First-principles data

DFT-HSE06 predicts that Sc4TiVNi6 [C2/m] (at 15 GPa) has a density of states N(E) averaged over approximately EF ± 0.4 eV of 0.427 states/eV per atom.
N12 predicts that ordered In3Se0.5S1.5 [Pm, monoclinic] has a density of states N(E) averaged over approximately EF ± 0.4 eV of 0.199 states/eV per atom and a ΔH_mix relative to In3Se2 (R-3m) and In3S2 (R-3m) of 2.393 meV/atom.